Calculated properties

4H-carborundum, $\mathrm{C_{Si}}$–$\mathrm{B_{Si}}$ complex, 4H polytype, charge +1, C1 symmetry, local vibrational mode: the highest of 5 found about its light atoms, mainly a stretch of C-C; HSE06 at r2SCAN's lattice (remark: the structure may be metastable in r2SCAN; the structure changed as it relaxed; further local modes may be missing); harmonic wavenumber: 1159 cm-1
hydroxylated α-cristobalite SiO$_{2}$(101) with 4.9 single silanols per nm², reaction O-H* + HfCp(NMe2)3 → O-Hf(NMe2)3* + CpH (first ligand exchange), 1.63 nm² surface cell; rev-vdW-DF2//r2SCAN+rVV10 (remark: r2SCAN+rVV10 missed its lab check on barriers; a higher saddle may lie on the way; includes a rearrangement after desorption); overall barrier (largest rise from any state to a later one, desorption included): 0.81 eV
amorphous-phase Si$_{3}$N$_{4}$, reaction Si-N + H2S → Si-SH + H-N of one molecule with one Si-N bond, attack on the Si of one SiN4 unit, at a 1.65 Å bond selected for a low-lying TS and product, leaving N shared by 3 Si at 118° and 132° to that bond; r2SCAN+rVV10 (remark: a learned potential made the glass; the molecule splits at another bond first; the attacked bond doesn't fully break); zero-point correction to the reaction energy (from the free gas and the empty glass): 0.22 eV
MoSi$_{2}$(s) formation via MoF$_{5}$(g) + 13/2 SiH$_{3}$Cl(g) → MoSi$_{2}$(s) + 5/4 SiF$_{4}$(g) + 13/4 SiCl$_{2}$(g) + 39/4 H$_{2}$(g); optB88-vdW//rev-vdW-DF2 (remark: this method missed its lab check, putting depositions too far uphill); electronic reaction energy: -2.75 eV; reaction free energy with each gas at 1 bar (200 °C): -6.54 eV; reaction free energy with each gas at 1 bar (300 °C): -7.23 eV; reaction free energy with each gas at 1 bar (400 °C): -7.94 eV
the gas-phase reaction Cr(acnac)3 → Cr(acnac)2 + acnac, acnac: 4-methylamino-3-penten-2-onato; a collision-limit estimate on ωB97M(2)//PBE0-D3(BJ) (remark: not checked against measurements); log10 of an upper bound on the high-pressure rate constant in s⁻¹ (200 °C): -14.3; log10 of an upper bound on the high-pressure rate constant in s⁻¹ (300 °C): -8.0; log10 of an upper bound on the high-pressure rate constant in s⁻¹ (400 °C): -3.5
hexagonal VN (vanadium(III) nitride) [P$\bar{6}$m2, #187], copper diffusing by the vacancy mechanism, replacing nitrogen, with a nitrogen-site vacancy as its partner; PBEsol on r2SCAN geometries (remark: the same calculation in r2SCAN missed its lab check; an upper bound); activation energy of diffusion at a fixed vacancy concentration: 2.18 eV
Si0.5Ge0.5(100)-(2×1), with one F on each dimer atom, etch step (*Ge)(*GeF)(*Si)SiF + HF(g) → (*Ge)(*Si)SiF2 + *GeHF (HF breaking the Si-Ge dimer bond), at a site where one Si atom starts bonded to F at 1.59, Si at 2.36, Ge at 2.39, Ge at 2.47 Å, 1.22 nm² cell; RPBE//r2SCAN+rVV10 (remark: not checked against measurements; one random arrangement of the alloy); adsorption energy before reaction (negative if bound): -0.06 eV; reaction energy (from the separated reactants to the product): -0.96 eV
Te-substituted GaAs (F-43m, As-site dopant fraction 6.25%, dopant concentration 1.4×10²¹ cm⁻³), periodic dopants in the neutral charge state, lattice vectors of the r2SCAN-relaxed undoped host, spin-orbit effects omitted; LAK on r2SCAN geometries (remark: not checked against measurements); band velocity relative to the undoped band's (corrected for the array's band folding, at the Fermi surface): 0.99; spectral weight kept by the unfolded band (at the Fermi surface): 98 %; share of the band on Te (at the Fermi surface): 4.2 %; share of the band on the replaced atom before doping (at the Fermi surface): 2.4 %
the aqueous cleavage of the Si-C bond of SiF3-CH3 (a cluster model of a low-k organosilicate) by OH⁻ with N(CH3)4⁺, 3 further explicit waters, etchant at 1 mol/L, its parts already together, associative path; LC-ωPBE-D3(BJ)/SMD//B3LYP-D4 (remark: this method missed its lab check); Gibbs energy barrier at 25 °C (largest rise from the reactants or any minimum reached first): 146.5 kJ/mol; log10 of the Eyring rate per bond in s⁻¹ (25 °C, 1 mol/L of preassociated etchant): -12.9
surface step TiI* + H* → Ti* + HI* over Al-terminated Al$_{3}$Ti(110); harmonic transition-state theory on rev-vdW-DF2 (remark: this method missed its lab check on barriers; a lower minimum lies just before the saddle); log10 of the forward rate constant in s⁻¹ (200 °C, per site at unit coverages): -9.7; log10 of the forward rate constant in s⁻¹ (300 °C, per site at unit coverages): -5.7; log10 of the forward rate constant in s⁻¹ (400 °C, per site at unit coverages): -2.8
H adatom on Al/Ir-terminated IrAl(110); RPBE//rev-vdW-DF2 (remark: the same calculation in rev-vdW-DF2 missed its lab check); formation energy (against H2(g)): -0.52 eV
2H-tungsten(IV) selenide, $\mathrm{Ag_{W}}$ defect; DD-RSH-CAM; distance from the Ag atom to its nearest neighbour, Se (charge -2): 2.57 Å; displacement of the Ag atom from the lattice site (charge -2): 0.40 Å
180° domain wall of (010) orientation in HfO$_{2}$ in its polar orthorhombic Pca2_1 structure, with the tetragonal pattern reversed and the polar layers shifted by half a cell, at -2% biaxial strain across the polar axis; r2SCAN+rVV10; mean bond length of Hf (inside a domain): 2.125 Å; mean bond length of Hf (at the wall): 2.126 Å; mean bond length of Hf (at the moving wall's transition state): 2.155 Å
gaseous SiCl2(C2H4), name: dichloro(ethylene)silicon; ωB97X-D3(BJ); Si-Cl distance (center to ligand): 2.028 Å; Si-C distance (center to ligand): 1.809 Å; C2H4-Si-Cl angle: 125 degrees; Cl-Si-Cl angle: 110 degrees
Al(CH$_{3}$CH(CH$_{2}$)CH$_{3}$)Br on the Al/Sc-terminated Al$_{3}$Sc(111) surface; rev-vdW-DF2; net Bader charge on the adsorbate: -0.40 e; work function change on adsorption (one adsorbate per 1.16 nm²): -0.22 eV; highest harmonic wavenumber of the adsorbate: 3008 cm-1
GaN (gallium mononitride), $\mathrm{H_{i}}$–$\mathrm{V_{N}}$ complex, charge +1, spin 1/2, about Cs symmetry, nucleus: H with 2 Ga at 1.79 Å, part of the defect, 2.5 Å from the atom with the most spin; HSE (remark: this charge is never the stable one); principal ¹H hyperfine value (smallest in size): 109 MHz; principal ¹H hyperfine value (middle in size): 112 MHz; principal ¹H hyperfine value (largest in size): 130 MHz
CN adsorbate on the Hf/N-terminated HfN(100) facet; rev-vdW-DF2 (remark: this method missed its lab check; the program warned about an electronic state); formation energy (against CH4(g), NH3(g) and H2(g)): 1.37 eV
a-SiC:H (42 at.% H, Si$_{40}$C$_{44}$H$_{60}$), reaction Si-C + HF → Si-F + H-C of one molecule with one Si-C bond, single 1.9 Å bond chosen for low E$_{TS}$, 4 C around the attacked Si and 4 Si around the leaving C, whose other bonds make 86°, 121° and 122° with this one; r2SCAN+rVV10 (remark: this method missed its lab check on reaction energies; the glass is a bond-switching model); free energy of reaction (each gas at 1 bar, 25 °C): 0.68 eV; free energy of reaction (each gas at 1 bar, 400 °C): 1.26 eV; free energy of reaction (each gas at 1 bar, 900 °C): 2.01 eV
amorphous oxide of In and Ga in the atomic ratio 2:1, In atom (bonded to 6 O; 3.70 Å from the defect) at an O vacancy holding one H (charge +1; as H on metal; the missing O was bonded to 1 In and 2 Ga; nearest metals Ga at 2.1 Å, Ga at 2.5 Å, In at 3.1 Å, Ga at 3.2 Å and Ga at 3.6 Å); r²SCAN (remark: not checked against measurements; a learned potential made the glass; without the cell's charged background, about 0.2 eV higher per unit of positive charge; with the core hole its sign may differ); initial-state In 1s binding-energy shift (relative to its element's mean in the defect-free film): -0.07 eV; initial-state In 1s binding-energy shift (relative to the same atom without the defect): 0.03 eV
amorphous indium gallium zinc oxide with an atomic ratio of In:Ga:Zn = 1:1:4, Zn atom (with a share of the trapped electrons; neighbours O at 1.96, 2.05 and 2.18 Å; nearest metal Zn at 2.57 Å; 1.5 Å from the defect) at an O vacancy (charge 0; the missing O was bonded to 1 In and 3 Zn; nearest metals Zn at 1.5 Å, Zn at 1.7 Å, In at 1.9 Å, Zn at 2.5 Å and Zn at 3.6 Å); LAK ΔSCF on r2SCAN geometries (remark: not checked against measurements; a learned potential made the glass); core-level Zn 2p binding-energy shift (relative to its element's mean in the defect-free film): 0.09 eV
amorphous indium gallium zinc oxide with an atomic ratio of In:Ga:Zn = 2:1:3, In atom (bonded to 6 O; to 5 O without the defect; 3.84 Å from the defect) at interstitial H (charge -1; as H on metal; nearest metals Zn at 1.6 Å, Zn at 1.7 Å, In at 2.9 Å, In at 3.1 Å and Zn at 3.3 Å); HSE06 on r2SCAN geometries (remark: such values missed their lab check, which had only other elements; a learned potential made the glass; usually not the lowest form at this charge); quadrupole coupling C_Q of ¹¹⁵In: 174 MHz
anti-CdI2-type dititanium monoxide; rev-vdW-DF2; highest phonon frequency, without LO-TO splitting: 491 cm-1; zero-point energy: 0.057 eV/atom; vibrational entropy at 298 K per mole of formula units: 58.3 J/(mol K)
an isolated pair of neutral Mg and Sb atoms, lowest electronic state found, relative to the separate atoms; scalar-relativistic CCSD(T) (remark: not checked against measurements; less sure, as one determinant describes the pair poorly); interaction energy (2.4 Å apart): 0.196 eV
amorphous oxide of In and Zn in the atomic ratio 2:1, O atom (bonded to 3 In; 2.88 Å from the defect) at interstitial H (charge -1; as a hydroxyl; nearest metals In at 2.5 Å, In at 2.8 Å, In at 2.8 Å, In at 3.1 Å and In at 3.4 Å); HSE06 on r2SCAN geometries (remark: such values missed their lab check; a learned potential made the glass; metals trap two of the electrons, and in HSE06 such forms are almost never as stable as charge +1; includes a lasting rearrangement of the glass); quadrupole coupling C_Q of ¹⁷O: 5.36 MHz
clean TiN(100), MoCl5 adsorbed on a full inhibitor layer of acetylacetone (enol) (bound by Hacac → C5H7O2* + ½ H2; 3.4 per nm²), 1.78 nm² supercell; transition-state theory on rev-vdW-DF2//r2SCAN+rVV10 (remark: not checked against measurements; each molecule is taken to wait as the bound ion; the adsorbed precursor is ionized, so this holds only at about one per cell; with estimated vibrations); Arrhenius activation energy of molecular desorption (400 °C): 1.74 eV; log10 of the rate constant of molecular desorption in s⁻¹ (250 °C): 0.1; log10 of the rate constant of molecular desorption in s⁻¹ (400 °C): 3.8; log10 of the rate constant of molecular desorption in s⁻¹ (550 °C): 6.2
Nb at the Mo/TiN coincidence phase boundary, (110) plane of Mo against the Ti-terminated (111) plane of TiN, 1 solute per 0.98 nm², 14:13 surface unit cell match, twist angle 0.8°, TiN strain 0.2% and -2.7%; GGA-PBEsol (remark: the same calculation in r2SCAN missed its lab check; an idealized interface, with no sites tried inside the TiN); Rice-Wang change in the work of separation per solute atom (negative if embrittling) (solute on the TiN fracture surface): 2.07 eV
gas-phase reaction InH2(iBu) → InH2 + iBu; ωB97M(2)//PBE0-D3(BJ) (remark: not checked against measurements); bond dissociation enthalpy at 298 K: 260.8 kJ/mol
clean Ir(111), Se atom (bonded to 3 Ir of the surface) of reacted H2Se (split into Se (on Ir) and 2 × H (on Ir)), 0.98 nm⁻² coverage; RPBE ΔSCF on r2SCAN+rVV10 geometries (remark: its lab check passed, but had no case like this; its calibration, in a metal, may not carry over; other products may be lower); core-level Se 3d5/2 binding energy (from the Fermi level, calibrated to one measured line): 54.33 eV
interstitial O at the coincidence interface of C54 TiSi2(001) with Si-terminated 3C-SiC(111), one solute atom per 0.59 nm², matched at 3:7 surface cells, rotated by 10.7°, SiC strained by 1.6% and 1%, with a the shortest axis and c the longest; GGA-PBEsol (remark: the same calculation in r2SCAN missed its lab check; an idealized interface, with no sites tried inside the SiC); Rice-Wang change in the work of separation per solute atom (negative if embrittling) (solute on the TiSi2 fracture surface): -1.21 eV
clean W(110), MoCl5 adsorbed on a full inhibitor layer of ethanol (bound by EtOH → C2H5O* + ½ H2; 6.7 per nm²), 1.48 nm² surface unit cell, gas-phase pressure of 10 Pa; transition-state theory on r2SCAN+rVV10 (remark: not checked against measurements; each molecule is taken to wait as the bound ion; the adsorbed precursor is ionized, so this holds only at about one per cell; with estimated vibrations); log10 of the equilibrium fractional coverage by the intact molecule, ignoring reactions (400 °C): 0.0
zinc-blende GaP [F-43m], Ge on Ga's site; HSE (remark: a lower state may be missing; a charge may not be stable; this method missed its lab check); transition level above valence band (+1/0): 1.99 eV; transition level below conduction band (+1/0): 0.27 eV; transition level above valence band (0/-1): 2.22 eV; transition level below conduction band (0/-1): 0.04 eV; vs lab value: GaP (F-43m): defect level above the valence band 257 meV (for Ge, acceptor), defect level above the valence band 0.265 eV (for Ge, acceptor); GaP (zincblende, F-43m): defect level below the conduction band 0.204 eV (for Ge, donor, Ga site)
Al adatom on Al-terminated fluorite AuAl2(111), ideal bulk truncation, energetically most favorable termination; RPBE (remark: the same calculation in r2SCAN missed its lab check on pure metals' adatoms; this ideal face wouldn't be stable in equilibrium); migration barrier: 0.68 eV